| compound | functional | lattice constant a [Å] | lattice constant c [Å] | density [g/cm³] | mean distance to the nearest neighbour [Å] | observed |
|---|---|---|---|---|---|---|
| 6H-zinc monosulfide | r2SCAN meta-GGA | 3.809 | 18.69 | 4.134 | 2.333 | a = 3.82, c = 18.72 Å (6H), density 4.099 g/cm³ (6H) |